Computed values

Formula & Symmetry & System & Functional & Remark & Result \\
\hline
WMoO6 & - & sheet, +2% uniaxial strain in its plane, at right angles to a shortest lattice vector & DFT-PBE & - & in-plane strain perpendicular to the loading direction -0.369 % \\
Na$_2$NiGeO$_4$ & Pc, No. 7 & - & PBE+U & - & heat of formation -1.88 eV/atom \\
chalcopyrite magnesium silicon nitride & - & -3.6% biaxial (001) strain at constant perpendicular cell length & DFT-PBEsol & - & E(ε) − E(0) 38.57 meV per atom; avg. in-plane stress (+ = tension) -17.27 GPa \\
In$_3$Ga$_2$N$_3$As$_2$ & Imm2, No. 44 & - & DFT-PBE & - & ρ 6.026 g/cm^3; mean NN distance 2.249 Å; lattice constant a 3.653 Å; cell parameter along the b axis 3.809 Å; c-axis length 26.77 Å; mean bond length between the N site and its 4 nearest neighbours 2.151 Å \\
Cd$_3$SSe$_2$ & I-4m2, No. 119 & - & AM05 & - & m$_h$* (harmonic average over directions) 0.196 m0 \\
Ag$_2$CuAl$_2$ & Immm, No. 71 & (001) biaxial strain, ε = -0.5% & EAM (force field) & doubtful: it relaxed to a cell whose proportions differ from the given one's by over 8% & E(ε) − E(0) 0.468 meV per atom; avg. in-plane stress (+ = tension) -0.933 GPa \\
Ta2VP3 & P-6 & - & vdW-DF-cx & - & electronic density of states near the Fermi level (within about 0.2 eV) 0.501 states/eV per atom; VRH shear modulus G 50.92 GPa; E$_{VRH}$ 137.8 GPa; elastic modulus C$_{11}$ 199.2 GPa; elastic modulus C$_{12}$ 139.4 GPa; elastic modulus C$_{13}$ 114.4 GPa \\
CdZn$_3$O$_4$ & Amm2, No. 38 & - & DFT-PBEsol & doubtful: the gap is so narrow that the bands may be inverted & m$_h$* (harmonic average over directions) 0.190 m0 \\
InAlSe$_3$ & C2/m, No. 12 & ε_[100] = +3%, uniaxial & vdW-DF & - & computed direct gap E$_g$,dir 0.147 eV \\
TaNbC$_2$ & P-6m2, No. 187 & (11-20) biaxial strain, ε = -2.4% & DFT-PBE & - & computed E$_g$ 0.00 eV \\
o-hafnium oxide & Pca2$_1$, No. 29 & [010] axis strained by -2.4%, remaining dimensions unchanged & vdW-DF & - & E(ε) − E(0) 7.687 meV per atom; σ (uniaxial, tension positive) -8.828 GPa \\
cristobalite-type boron arsenate & I-4, No. 82 & - & DFT-r2SCAN & - & computed direct gap E$_g$,dir 5.378 eV \\
InGa2AsSb2 & I-4m2 & +1% uniaxial strain along [100] & DFT-r2SCAN & doubtful: the gap is so narrow that the bands may be crossed or inverted & computed E$_g$ 0.02 eV \\
Ti$_2$SiGe & Pmmm, No. 47 & (001) biaxial strain, ε = +1% & DFT-PBE & - & average volume per atom 15.6 Å³ per atom \\
InGaAl2Se6 & Cm & +1.2% biaxial strain in the (001) plane & DFT-r2SCAN & - & E(ε) − E(0) 1.970 meV per atom; avg. in-plane stress (+ = tension) 0.968 GPa \\
hafnium diselenide & - & ultrathin sheet & DFT-r2SCAN & - & mean NN distance 2.675 Å; thickness between the outermost atoms 3.105 Å; lattice constant a 3.774 Å; mean bond length between the Se site and its 3 nearest neighbours 2.675 Å \\